Simulation summary

ordered Cs₀.₅Rb₀.₅H (P4/mmm) | GGA-PBEsol | Γ-point frequency of the computational cell's topmost phonon branch: 567.6 cm-1 | mixing energy relative to RbH and CsH in the Fm3̄m structure: 11.27 meV per atom
GaBAs₂ (Pmn2₁) | PET-MAD-S 1.6 (machine-learned potential) | Γ-point frequency of the computational cell's topmost phonon branch: 630.0 cm-1